Relaxed structures from a DFT study of these cases:
- a Si dangling bond (backed by three N) with As in place of the Si near the interface of Si3N4 on the polar faces of Al0.25Ga0.75N
- a Si dangling bond (backed by three N) near the interface of Si3N4 on the polar faces of Al0.25Ga0.75N

They can include metastable forms and reference structures, such as a clean host or a free molecule. Learned potentials proposed many of the starting structures, and made any amorphous part.

A periodic cell (Al20AsGa55H20N146Si49), relaxed in r2SCAN:
291
Lattice="11.4786 0 0 -0.4415 11.4701 0 -0.3003 -0.2072 23.7841" pbc="T T T"
H 7.28 10.295 0.018
N 10.192 1.192 0.454
N 0.058 6.634 0.558
N 9.173 4.414 0.686
N 6.986 1.996 0.816
N 3.845 2.727 0.798
N 0.752 3.522 0.83
N 6.089 5.039 0.803
N 2.131 8.899 0.841
N 10.569 9.68 0.829
N 4.306 11.08 0.768
N 1.639 0.417 0.939
N 3.109 5.807 0.943
N 8.305 7.371 0.938
N 5.245 8.049 0.919
N 7.466 10.425 1.003
Ga 8.74 2.491 1.231
Al 0.404 1.676 1.337
Ga 10.148 7.86 1.339
Al 9.249 10.964 1.308
Ga 6.535 0.283 1.404
Ga 3.365 0.907 1.407
Ga 5.681 3.194 1.404
Ga 2.588 4.092 1.438
Ga 10.959 4.87 1.401
Ga 1.803 7.052 1.382
Al 0.844 10.189 1.406
Ga 7.837 5.57 1.465
Al 4.764 6.279 1.463
Ga 6.986 8.639 1.55
Ga 3.904 9.341 1.496
N 8.794 2.516 3.25
N 9.226 10.938 3.229
N 0.355 1.754 3.258
N 10.966 4.845 3.312
N 10.103 7.841 3.298
N 0.861 10.076 3.32
N 6.526 0.205 3.363
N 3.491 0.96 3.365
N 5.656 3.325 3.365
N 2.576 4.055 3.393
N 7.826 5.546 3.384
N 4.822 6.332 3.381
N 1.738 7.112 3.376
N 3.896 9.323 3.422
N 6.948 8.613 3.457
Ga 1.686 0.447 3.902
Ga 10.097 1.242 3.936
Ga 6.997 2.013 3.916
Al 3.041 5.825 3.924
Ga 10.547 9.652 3.925
Ga 3.899 2.753 3.983
Ga 0.806 3.514 3.956
Ga 9.204 4.282 3.953
Al 6.084 5.057 3.979
Ga -0.032 6.607 3.991
Ga 8.332 7.343 3.981
Al 5.213 8.081 4.016
Al 2.137 8.858 3.994
Ga 7.453 10.438 3.964
Ga 4.342 11.15 4.024
N 1.691 0.459 5.883
N 10.095 1.225 5.892
N 6.985 1.955 5.896
N 3.89 2.747 5.928
N 0.773 3.54 5.915
N 9.251 4.296 5.904
N 6.103 5.041 5.864
N 2.995 5.839 5.85
N -0.033 6.554 5.943
N 8.333 7.358 5.917
N 5.188 8.128 5.895
N 2.16 8.85 5.897
N 10.534 9.65 5.879
N 7.419 10.454 5.919
N 4.364 11.129 5.98
Al 6.543 0.212 6.524
Ga 8.757 2.494 6.508
Ga 5.666 3.253 6.528
Ga 2.566 4.047 6.519
Al 10.981 4.797 6.519
Ga 7.871 5.553 6.495
Ga 4.77 6.317 6.515
Al 1.719 7.093 6.489
Ga 10.112 7.872 6.528
Ga 6.973 8.643 6.501
Al 3.889 9.366 6.519
Ga 0.829 10.146 6.543
Ga 9.208 10.914 6.538
Ga 3.449 0.961 6.558
Ga 0.383 1.734 6.552
N 6.53 0.209 8.43
N 10.988 4.784 8.418
N 7.823 5.546 8.434
N 1.723 7.092 8.381
N 6.939 8.62 8.446
N 3.917 9.326 8.41
N 3.415 0.997 8.524
N 0.412 1.694 8.528
N 8.752 2.495 8.455
N 5.625 3.276 8.489
N 2.607 4.001 8.482
N 4.822 6.31 8.475
N 10.103 7.907 8.471
N 0.842 10.189 8.52
N 9.207 10.91 8.492
Ga 9.194 4.303 9.025
Al 6.1 5.024 9.044
Ga -0.043 6.598 9.019
Ga 8.31 7.355 9.006
Al 5.215 8.085 9.024
Ga 10.083 1.23 9.108
Ga 6.973 1.99 9.088
Al 3.892 2.751 9.101
Ga 0.839 3.51 9.128
Ga 3.016 5.808 9.086
Ga 2.149 8.855 9.108
Ga 7.422 10.403 9.077
Ga 4.303 11.13 9.06
Al 1.713 0.449 9.169
Ga 10.556 9.689 9.183
N 6.12 4.99 10.938
N -0.023 6.635 10.944
N 8.337 7.374 10.916
N 5.2 8.079 10.912
N 3.892 2.758 11.003
N 9.187 4.3 10.954
N 2.957 5.832 11.036
N 7.423 10.402 11.04
N 4.254 11.042 11.002
N 1.68 0.449 11.099
N 10.06 1.288 11.059
N 7.028 1.967 11.062
N 0.813 3.487 11.13
N 2.171 8.803 11.079
N 10.553 9.748 11.205
Ga 10.965 4.858 11.51
Ga 6.456 0.153 11.591
Al 8.77 2.566 11.575
Ga 5.661 3.218 11.629
Ga 7.849 5.613 11.564
Ga 4.776 6.262 11.551
Ga 10.092 7.895 11.588
Ga 6.972 8.588 11.551
Al 3.921 9.261 11.605
Ga 3.471 0.962 11.709
Al 0.345 1.702 11.655
Al 1.666 7.066 11.665
Ga 9.123 11.013 11.748
Ga 2.596 4.051 11.788
Ga 0.935 10.112 11.87
H 0.216 1.524 13.237
H 3.737 1.117 13.292
N 6.078 -0.033 13.421
N 8.899 2.928 13.394
N 10.79 5.185 13.445
N 4.998 6.093 13.447
N 6.964 8.267 13.437
N 8.07 5.76 13.481
N 1.388 7.149 13.535
N 9.985 7.806 13.485
N 4.045 8.683 13.556
N 5.563 3.119 13.719
N 2.938 4.265 13.668
N 9.011 -0.03 13.803
N 1.551 9.833 13.824
H 6.538 3.361 13.935
H -0.018 4.522 13.866
Si 9.139 4.547 13.896
H 4.257 9.618 13.947
Si 8.382 7.409 13.983
Si 5.475 7.602 14.038
Si -0.213 6.833 14.092
Si 4.551 4.637 14.209
H 0.435 2.654 14.311
Si 2.367 8.345 14.314
Si 5.577 1.308 14.444
H 9.315 10.952 14.354
Si 6.94 11.144 14.486
Si 8.815 1.682 14.553
N 0.545 3.384 15.03
N 7.242 1.35 15.133
Si 2.174 3.885 15.139
Si 0.889 10.621 15.121
N 1.518 0.823 15.394
N 10.661 10.672 15.546
N 9.235 4.405 15.596
N 3.374 2.734 15.722
N 8.456 7.851 15.694
N 4.638 0.436 15.768
N 10.06 1.852 15.758
N 5.675 7.621 15.753
N 6.573 10.131 15.786
N 4.722 4.819 15.937
H 9.47 5.335 15.923
N -0.379 6.786 15.851
Si 10.604 3.452 16.037
N 2.772 8.041 16
Si -0.117 0.838 16.135
Si 3.019 1.179 16.175
N 1.943 5.235 16.278
Si 7.017 8.552 16.314
Si 9.836 7.653 16.698
Si 4.344 7.915 16.734
Si 4.568 3.323 16.847
N 1.278 10.051 16.767
Si 5.251 10.831 16.775
H 6.465 2.052 16.932
Si 0.494 5.752 17.028
Si 3.458 5.372 17.051
Si -0.37 10.25 17.175
N 4.228 9.548 17.368
N 11.027 4.209 17.49
Si 2.494 9.164 17.454
N 5.719 2.332 17.574
N 2.617 1.379 17.823
As 7.845 5.567 17.768
N 10.299 8.94 17.779
N -0.173 0.379 17.867
N 9.362 6.46 17.86
N 4.042 6.694 17.933
N 6.837 0.028 18.006
N 7.094 8.669 18.042
N 3.547 4.012 18.066
H 2.083 0.642 18.257
N 0.515 6.75 18.456
Si 7.364 10.297 18.734
Si 2.746 2.755 18.848
Si 10.033 3.878 18.946
Si 5.967 1.192 19.014
N 9.543 2.238 19.04
N 8.312 4.55 19.186
Si 10.464 6.482 19.238
N 2.082 8.843 19.181
Si 10.317 0.717 19.285
N 8.968 10.675 19.331
H 8.573 2.261 19.399
Si 10.092 9.312 19.489
Si 6.514 8.062 19.643
Si 4.218 6.286 19.655
N 4.927 -0.159 19.769
N 1.324 3.046 19.821
Si 1.542 7.282 19.788
N 3.897 2.353 20.022
N 5.45 4.97 20.007
N 10.892 4.976 19.958
N 2.513 5.876 20.1
N 9.786 7.777 20.116
N 4.864 7.907 20.1
N 6.534 2.206 20.245
N 6.664 9.707 20.194
N 2.162 0.332 20.361
Si 7.143 5.151 20.412
N -0.037 9.889 20.438
Si 1.725 10.072 20.439
Si 1.12 4.661 20.467
N 7.384 6.854 20.492
Si 3.813 0.765 20.62
Si 5.235 3.243 20.581
Si 4.755 9.705 20.651
Si 1.138 1.603 20.905
N 10.992 0.945 21.002
H -0.403 10.702 20.957
N 0.658 7.387 21.402
Si 8.725 7.473 21.438
H 0.136 8.265 21.381
H 7.59 1.01 21.619
N 3.114 9.824 21.555
Si 7.267 10.165 21.782
N 8.344 0.363 21.93
N 7.347 4.524 22.047
N 4.672 3.57 22.24
N 0.777 4.846 22.183
N 8.332 8.909 22.232
N 5.523 10.127 22.25
N 4.071 0.913 22.313
N 9.575 6.086 22.259
Si 9.784 1.281 22.364
N 1.688 2.315 22.384
N 10.099 3.064 22.377
H 5.337 6.138 22.452
Si -0.144 6.26 22.523
Si 8.964 4.449 22.705
Si 3.484 2.42 22.845
Si 5.743 4.769 22.843
Si 4.039 10.807 22.797
Si 0.382 3.357 22.889
H 1.915 8.677 23.604
H 10.182 9.451 23.589
H 7.937 7.289 23.712
H 4.97 7.898 23.682

A periodic cell (Al20AsGa55H20N146Si49, charge -2), relaxed in r2SCAN:
291
Lattice="11.4786 0 0 -0.4415 11.4701 0 -0.3003 -0.2072 23.7841" pbc="T T T"
H 7.362 10.247 0.013
N 10.2 1.184 0.456
N 0.079 6.622 0.579
N 9.187 4.405 0.704
N 4.319 11.062 0.749
N 6.998 1.985 0.837
N 3.849 2.708 0.801
N 0.763 3.515 0.827
N 6.093 5.024 0.829
N 2.144 8.887 0.837
N 10.581 9.665 0.834
N 8.309 7.352 0.949
N 5.255 8.036 0.919
N 1.647 0.404 0.952
N 3.119 5.795 0.967
N 7.481 10.41 1.005
Ga 8.76 2.48 1.213
Al 0.41 1.668 1.321
Ga 10.158 7.842 1.327
Al 9.262 10.954 1.295
Ga 6.545 0.261 1.372
Ga 3.382 0.886 1.387
Ga 5.684 3.182 1.394
Ga 2.594 4.073 1.428
Ga 10.972 4.863 1.396
Ga 1.813 7.042 1.381
Al 0.852 10.173 1.395
Ga 7.842 5.548 1.469
Al 4.778 6.266 1.462
Ga 6.995 8.629 1.542
Ga 3.916 9.332 1.481
N 8.804 2.506 3.249
N 9.237 10.93 3.226
N 6.534 0.19 3.349
N 0.364 1.746 3.252
N 10.976 4.835 3.314
N 10.109 7.83 3.295
N 0.87 10.062 3.315
N 3.502 0.946 3.357
N 5.662 3.313 3.366
N 2.584 4.043 3.391
N 7.834 5.535 3.393
N 4.832 6.325 3.385
N 1.748 7.104 3.381
N 3.905 9.312 3.414
N 6.955 8.603 3.454
Ga 1.696 0.437 3.882
Ga 10.106 1.233 3.926
Ga 7.005 2 3.895
Ga 0.815 3.505 3.947
Ga 9.214 4.271 3.946
Al 3.05 5.814 3.912
Ga 10.554 9.641 3.913
Ga 3.907 2.74 3.973
Al 6.091 5.044 3.973
Ga -0.024 6.599 3.983
Ga 8.34 7.333 3.974
Al 5.221 8.073 4.009
Al 2.147 8.849 3.988
Ga 7.461 10.43 3.951
Ga 4.354 11.139 4.011
N 3.001 5.831 5.843
N 1.699 0.45 5.87
N 10.103 1.216 5.884
N 6.991 1.946 5.885
N 3.896 2.738 5.921
N 0.78 3.533 5.908
N 9.258 4.289 5.899
N 6.108 5.033 5.859
N -0.025 6.549 5.938
N 8.339 7.353 5.912
N 5.193 8.122 5.89
N 2.169 8.844 5.891
N 10.541 9.642 5.87
N 7.426 10.448 5.909
N 4.372 11.121 5.971
Al 6.55 0.205 6.515
Ga 0.391 1.726 6.541
Ga 8.763 2.486 6.497
Ga 5.671 3.245 6.518
Ga 2.573 4.039 6.513
Al 10.989 4.79 6.51
Ga 7.877 5.547 6.486
Ga 4.775 6.31 6.509
Al 1.727 7.086 6.481
Ga 10.119 7.866 6.521
Ga 6.979 8.638 6.495
Al 3.896 9.361 6.514
Ga 0.835 10.138 6.534
Ga 9.214 10.905 6.528
Ga 3.455 0.953 6.55
N 6.535 0.206 8.42
N 8.757 2.49 8.44
N 10.997 4.779 8.403
N 7.824 5.544 8.42
N 1.73 7.088 8.371
N 6.942 8.619 8.438
N 3.921 9.323 8.402
N 3.421 0.992 8.515
N 0.419 1.689 8.511
N 5.627 3.274 8.478
N 2.612 3.996 8.475
N 4.826 6.306 8.468
N 10.109 7.902 8.462
N 0.845 10.182 8.507
N 9.211 10.901 8.479
Ga 9.202 4.303 9.009
Al 6.104 5.022 9.041
Ga -0.036 6.592 9.014
Ga 8.315 7.352 8.999
Al 5.218 8.082 9.02
Ga 10.089 1.221 9.094
Ga 6.976 1.989 9.078
Al 3.897 2.747 9.101
Ga 0.843 3.504 9.125
Ga 3.02 5.803 9.087
Ga 2.153 8.851 9.107
Ga 7.426 10.402 9.079
Ga 4.309 11.126 9.061
Al 1.716 0.442 9.159
Ga 10.56 9.685 9.185
N 9.195 4.307 10.925
N 6.122 4.991 10.932
N -0.016 6.631 10.93
N 8.34 7.375 10.9
N 5.201 8.079 10.901
N 10.066 1.279 11.031
N 7.029 1.975 11.042
N 3.896 2.758 10.999
N 2.959 5.83 11.031
N 7.423 10.406 11.037
N 4.258 11.042 10.998
N 1.676 0.44 11.073
N 0.815 3.481 11.118
N 2.175 8.802 11.072
N 10.553 9.746 11.198
Al 8.783 2.566 11.541
Ga 10.967 4.856 11.518
Ga 6.976 8.585 11.549
Ga 6.457 0.167 11.592
Al 0.346 1.692 11.645
Ga 5.663 3.221 11.637
Ga 7.857 5.613 11.564
Ga 4.779 6.264 11.555
Ga 10.097 7.888 11.587
Al 3.924 9.261 11.607
Ga 3.459 0.957 11.711
Al 1.666 7.065 11.67
Ga 2.593 4.048 11.798
Ga 9.123 11.017 11.767
Ga 0.937 10.11 11.88
H 0.233 1.491 13.22
H 3.625 1.094 13.277
N 8.947 2.927 13.326
N 6.091 0.037 13.42
N 10.8 5.188 13.435
N 4.987 6.104 13.446
N 6.968 8.256 13.419
N 8.074 5.758 13.466
N 1.387 7.156 13.527
N 9.989 7.8 13.467
N 4.051 8.695 13.544
N 5.556 3.145 13.727
N 2.913 4.278 13.673
N 9.026 -0.009 13.787
N 1.557 9.839 13.817
H 6.524 3.414 13.944
H -0.021 4.521 13.876
Si 9.15 4.548 13.892
Si 8.392 7.407 13.99
Si 5.483 7.611 14.042
H 4.256 9.624 13.951
Si -0.217 6.835 14.114
Si 4.519 4.659 14.221
H 0.416 2.655 14.333
Si 2.368 8.346 14.313
H 9.323 10.979 14.356
Si 5.624 1.356 14.485
Si 6.96 11.193 14.48
Si 8.848 1.744 14.551
N 0.52 3.398 15.032
N 7.278 1.396 15.136
Si 0.904 10.624 15.127
Si 2.144 3.9 15.159
N 1.542 0.827 15.394
N 9.191 4.287 15.532
N 10.68 10.675 15.542
N 10.093 1.832 15.746
N 3.369 2.759 15.728
N 5.691 7.651 15.748
N 8.469 7.891 15.667
N 4.66 0.471 15.768
N 6.568 10.164 15.751
N 4.673 4.858 15.937
N -0.384 6.811 15.851
N 2.787 8.045 15.983
Si -0.093 0.837 16.139
Si 10.569 3.461 16.055
Si 3.035 1.2 16.18
H 8.608 4.81 16.201
N 1.886 5.233 16.3
Si 7.045 8.594 16.293
Si 9.801 7.615 16.733
Si 4.358 7.916 16.735
N 1.29 10.052 16.764
Si 5.268 10.847 16.777
Si 4.562 3.363 16.859
H 6.494 2.135 16.98
Si 0.409 5.749 17.047
Si 3.399 5.394 17.062
Si -0.366 10.247 17.179
N 4.234 9.56 17.35
N 10.972 4.206 17.506
Si 2.502 9.161 17.454
N 5.704 2.363 17.587
N 2.636 1.392 17.829
N 10.299 8.954 17.79
N -0.158 0.393 17.863
As 7.582 5.721 17.867
N 9.313 6.494 17.885
N 3.997 6.712 17.928
N 6.845 0.054 18.004
N 7.153 8.756 17.995
N 3.537 4.035 18.078
H 2.101 0.652 18.258
N 0.461 6.751 18.476
Si 7.375 10.318 18.746
Si 2.756 2.768 18.864
Si 5.969 1.198 19.02
N 9.506 2.26 19.039
Si 9.902 3.941 18.951
Si 10.362 6.503 19.236
N 2.081 8.838 19.171
Si 10.309 0.752 19.268
N 8.275 4.626 19.285
N 8.979 10.711 19.344
H 8.539 2.256 19.415
Si 6.607 7.913 19.524
Si 10.094 9.328 19.497
Si 4.229 6.292 19.655
N 4.946 -0.165 19.764
N 1.332 3.052 19.826
Si 1.514 7.278 19.772
N 3.909 2.361 20.037
N 10.849 4.991 19.966
N 4.909 7.898 20.046
N 5.437 4.985 20.089
N 2.496 5.883 20.083
N 9.782 7.817 20.178
N 6.695 9.657 20.18
N 6.535 2.194 20.261
N 2.18 0.334 20.362
Si 1.08 4.674 20.436
N -0.016 9.905 20.434
Si 1.744 10.067 20.432
Si 7.162 5.242 20.451
Si 3.834 0.761 20.613
Si 5.256 3.258 20.597
Si 4.835 9.656 20.614
N 7.36 6.923 20.741
Si 1.151 1.608 20.895
N 11.001 0.971 20.991
H -0.38 10.713 20.955
N 0.672 7.401 21.428
H 0.136 8.27 21.399
Si 8.742 7.542 21.518
N 3.141 9.803 21.537
H 7.595 1.048 21.568
Si 7.296 10.178 21.753
N 8.336 0.402 21.916
N 7.341 4.537 22.098
N 0.784 4.845 22.176
N 5.554 10.118 22.239
N 4.077 0.894 22.315
Si 9.785 1.297 22.331
N 4.69 3.543 22.275
N 9.592 6.112 22.318
N 8.416 9.016 22.301
N 1.694 2.306 22.39
N 10.101 3.075 22.393
H 5.29 6.128 22.511
Si -0.132 6.261 22.517
Si 8.963 4.47 22.712
Si 3.493 2.403 22.839
Si 4.058 10.779 22.759
Si 0.388 3.359 22.877
Si 5.746 4.764 22.853
H 1.922 8.66 23.598
H 10.147 9.439 23.594
H 7.93 7.236 23.721
H 4.986 7.88 23.681

A periodic cell (Al20AsGa55H20N146Si49, charge -1, net moment 1 μB), relaxed in r2SCAN:
291
Lattice="11.4786 0 0 -0.4415 11.4701 0 -0.3003 -0.2072 23.7841" pbc="T T T"
H 7.308 10.272 0.018
N 10.191 1.191 0.454
N 0.063 6.631 0.566
N 9.175 4.413 0.695
N 6.987 1.994 0.826
N 3.841 2.722 0.801
N 0.752 3.522 0.828
N 6.085 5.036 0.818
N 2.133 8.896 0.838
N 10.57 9.675 0.83
N 4.306 11.077 0.764
N 1.638 0.414 0.945
N 8.303 7.365 0.944
N 5.246 8.046 0.921
N 3.109 5.804 0.953
N 7.468 10.421 1.005
Ga 8.745 2.488 1.222
Al 0.402 1.675 1.328
Ga 10.149 7.854 1.333
Al 9.251 10.962 1.301
Ga 6.535 0.276 1.392
Ga 3.367 0.902 1.4
Ga 5.678 3.192 1.4
Ga 2.585 4.087 1.433
Ga 10.96 4.869 1.398
Ga 1.802 7.05 1.38
Al 0.844 10.184 1.401
Ga 7.835 5.562 1.467
Al 4.766 6.276 1.464
Ga 6.986 8.636 1.548
Ga 3.905 9.339 1.49
N 8.796 2.513 3.249
N 9.228 10.936 3.227
N 0.357 1.752 3.255
N 10.968 4.842 3.313
N 10.104 7.838 3.296
N 0.863 10.071 3.317
N 6.527 0.2 3.358
N 3.493 0.955 3.362
N 5.656 3.321 3.366
N 2.577 4.051 3.392
N 7.827 5.543 3.388
N 4.824 6.331 3.384
N 1.74 7.11 3.377
N 3.898 9.32 3.419
N 6.949 8.61 3.457
Ga 1.688 0.444 3.893
Ga 10.099 1.24 3.93
Ga 6.998 2.009 3.907
Ga 9.206 4.278 3.949
Al 3.042 5.822 3.918
Ga 10.548 9.648 3.919
Ga 3.901 2.749 3.979
Ga 0.808 3.512 3.952
Al 6.085 5.053 3.976
Ga -0.03 6.605 3.987
Ga 8.334 7.34 3.978
Al 5.215 8.079 4.014
Al 2.139 8.855 3.991
Ga 7.455 10.436 3.959
Ga 4.345 11.146 4.018
N 2.998 5.836 5.846
N 1.695 0.455 5.877
N 10.098 1.221 5.887
N 6.988 1.951 5.891
N 3.893 2.743 5.924
N 0.776 3.537 5.911
N 9.254 4.293 5.901
N 6.105 5.038 5.861
N -0.029 6.552 5.94
N 8.336 7.356 5.915
N 5.19 8.126 5.893
N 2.164 8.848 5.894
N 10.536 9.647 5.873
N 7.422 10.451 5.915
N 4.368 11.126 5.976
Al 6.546 0.209 6.52
Ga 0.387 1.73 6.546
Ga 8.76 2.49 6.503
Ga 5.669 3.25 6.524
Ga 2.57 4.043 6.516
Al 10.985 4.794 6.514
Ga 7.874 5.55 6.491
Ga 4.772 6.314 6.513
Al 1.723 7.09 6.485
Ga 10.115 7.87 6.524
Ga 6.976 8.641 6.498
Al 3.892 9.364 6.517
Ga 0.831 10.142 6.538
Ga 9.211 10.91 6.533
Ga 3.452 0.958 6.555
N 6.535 0.207 8.425
N 8.756 2.491 8.447
N 10.995 4.781 8.41
N 7.826 5.544 8.427
N 1.73 7.09 8.375
N 6.943 8.619 8.442
N 3.921 9.324 8.407
N 3.421 0.994 8.52
N 0.417 1.691 8.518
N 5.629 3.274 8.484
N 2.612 3.998 8.478
N 4.826 6.307 8.472
N 10.107 7.904 8.464
N 0.845 10.184 8.512
N 9.21 10.905 8.486
Ga 9.2 4.302 9.017
Al 6.105 5.022 9.044
Ga -0.037 6.596 9.014
Ga 8.315 7.353 9.002
Al 5.219 8.083 9.022
Ga 10.088 1.224 9.101
Ga 6.977 1.988 9.085
Al 3.898 2.748 9.101
Ga 0.845 3.505 9.125
Ga 3.021 5.805 9.087
Ga 2.153 8.853 9.107
Ga 7.425 10.402 9.079
Ga 4.309 11.128 9.062
Al 1.717 0.444 9.162
Ga 10.559 9.686 9.184
N 9.197 4.301 10.939
N 6.126 4.988 10.936
N -0.015 6.635 10.932
N 8.342 7.373 10.908
N 5.204 8.077 10.907
N 10.068 1.28 11.044
N 3.9 2.756 11.001
N 2.963 5.829 11.033
N 7.426 10.402 11.04
N 4.261 11.041 11.001
N 1.681 0.442 11.082
N 7.034 1.968 11.054
N 0.821 3.48 11.121
N 2.178 8.801 11.074
N 10.557 9.745 11.2
Ga 10.976 4.857 11.505
Ga 6.46 0.157 11.597
Al 0.35 1.694 11.648
Al 8.782 2.563 11.559
Ga 5.667 3.217 11.635
Ga 7.859 5.612 11.565
Ga 4.782 6.261 11.554
Ga 10.098 7.889 11.588
Ga 6.978 8.584 11.55
Al 3.927 9.26 11.606
Ga 3.467 0.957 11.712
Al 1.67 7.065 11.666
Ga 2.602 4.047 11.793
Ga 9.127 11.011 11.757
Ga 0.94 10.11 11.873
H 0.233 1.495 13.225
H 3.667 1.098 13.282
N 6.09 -0.002 13.427
N 8.934 2.921 13.36
N 10.813 5.185 13.425
N 5.004 6.096 13.447
N 6.971 8.26 13.429
N 8.087 5.755 13.473
N 1.394 7.15 13.529
N 9.992 7.803 13.477
N 4.053 8.686 13.551
N 5.572 3.128 13.729
N 2.94 4.271 13.669
N 9.024 -0.03 13.794
N 1.56 9.832 13.818
H 6.544 3.385 13.941
H -0.004 4.52 13.861
Si 9.167 4.544 13.882
H 4.26 9.619 13.949
Si 8.392 7.406 13.987
Si 5.484 7.606 14.041
Si -0.208 6.831 14.101
Si 4.547 4.646 14.217
H 0.453 2.641 14.314
Si 2.373 8.342 14.312
H 9.327 10.956 14.354
Si 5.619 1.33 14.474
Si 8.842 1.7 14.548
Si 6.958 11.156 14.49
N 0.555 3.38 15.02
N 7.274 1.363 15.141
Si 2.173 3.891 15.146
Si 0.902 10.615 15.123
N 1.539 0.816 15.397
N 9.241 4.326 15.544
N 10.675 10.666 15.538
N 10.092 1.834 15.739
N 3.382 2.744 15.725
N 8.459 7.864 15.684
N 4.658 0.453 15.772
N -0.38 6.793 15.846
N 5.682 7.633 15.753
N 6.58 10.14 15.782
N 4.702 4.839 15.94
Si 10.61 3.445 16.032
N 2.782 8.039 15.992
Si -0.097 0.828 16.134
H 9.189 5.185 16.069
Si 3.034 1.188 16.178
N 1.919 5.232 16.288
Si 7.03 8.56 16.317
Si 9.815 7.617 16.717
Si 4.351 7.915 16.735
N 1.281 10.04 16.765
Si 5.26 10.836 16.779
Si 4.568 3.343 16.856
H 6.487 2.098 16.966
Si 0.451 5.743 17.033
Si 3.431 5.384 17.058
Si -0.372 10.236 17.171
N 4.229 9.553 17.362
N 11.005 4.196 17.491
Si 2.496 9.158 17.456
N 5.715 2.35 17.587
N 2.627 1.386 17.826
As 7.687 5.592 17.811
N 10.29 8.938 17.779
N -0.166 0.374 17.861
N 9.324 6.451 17.854
N 4.022 6.704 17.934
N 6.836 0.04 18.01
N 7.108 8.698 18.04
N 3.543 4.024 18.073
H 2.086 0.65 18.253
N 0.477 6.746 18.463
Si 7.367 10.31 18.74
Si 2.747 2.764 18.855
Si 9.956 3.903 18.94
Si 5.963 1.198 19.022
N 9.52 2.239 19.029
Si 10.392 6.481 19.221
N 2.075 8.84 19.178
Si 10.311 0.729 19.27
N 8.292 4.58 19.256
N 8.97 10.688 19.334
H 8.555 2.25 19.402
Si 10.089 9.313 19.488
Si 6.537 8.044 19.63
Si 4.214 6.291 19.66
N 4.925 -0.157 19.769
N 1.324 3.049 19.821
Si 1.514 7.279 19.778
N 3.897 2.362 20.031
N 10.862 4.978 19.954
N 5.44 4.985 20.053
N 2.496 5.881 20.089
N 9.783 7.791 20.142
N 4.871 7.915 20.083
N 6.669 9.707 20.196
N 6.525 2.199 20.262
N 2.163 0.336 20.362
Si 1.089 4.667 20.446
Si 7.152 5.197 20.433
N -0.034 9.898 20.433
Si 1.725 10.072 20.435
Si 3.814 0.77 20.619
Si 5.239 3.256 20.593
N 7.365 6.897 20.597
Si 4.769 9.699 20.642
Si 1.136 1.609 20.899
N 10.989 0.959 20.995
H -0.402 10.709 20.951
N 0.661 7.398 21.417
H 0.129 8.269 21.39
Si 8.73 7.51 21.47
H 7.586 1.036 21.592
N 3.117 9.821 21.551
Si 7.274 10.182 21.778
N 8.333 0.388 21.925
N 7.336 4.542 22.077
N 0.771 4.848 22.175
N 4.065 0.91 22.317
Si 9.78 1.293 22.347
N 4.673 3.563 22.26
N 9.574 6.103 22.285
N 8.363 8.962 22.262
N 5.528 10.13 22.25
N 1.683 2.314 22.387
N 10.093 3.073 22.385
H 5.305 6.141 22.485
Si -0.145 6.264 22.517
Si 8.957 4.463 22.709
Si 3.48 2.418 22.844
Si 5.737 4.774 22.85
Si 4.039 10.802 22.786
Si 0.378 3.362 22.882
H 1.915 8.671 23.6
H 10.164 9.447 23.591
H 7.931 7.269 23.716
H 4.973 7.892 23.683
